Simulation summary

Q: What does r2SCAN+rVV10 give for vanadium tetraphosphide [C2/c] (biaxially strained by -0.8% in the (100) plane)?
A: The calculated band gap is 0.0 eV.

Q: What does PET-OMAD-S (machine-learned potential) give for Al2 Ga1 Sb3 [Imm2]?
A: The bulk elastic modulus is 48 GPa.

Task: estimate the LMBJ result for Al4 As3 P1 [R3m] (at 6 gigapascals).
Answer: calculated band gap 1.9 eV

Task: estimate the HSEsol result for N1 Sc1 Zr1 [P-6m2] (biaxially strained by +0.75% in the (11-20) plane).
Answer: cell volume per atom 16 Å3/atom

Task: estimate the PET-MAD-S 1.6 (machine-learned potential) result for Fr2 H3 K1 [I4/mmm].
Answer: bulk elastic modulus 13 GPa

Task: estimate the PET-OMat-S (machine-learned potential) result for Co2 Pb1 Sn3 [Fmm2].
Answer: formation energy per atom 0.0 eV atom⁻¹

Q: What does PET-OMat-S (machine-learned potential) give for Ba1 Li3 [Pmmm]?
A: The cell volume per atom is 31 Å3/atom.

Task: estimate the HSE result for As3 B3 Bi1 Ga1 [P3m1] (remark: without LO-TO splitting).
Answer: highest optical phonon frequency at Γ 673 1/cm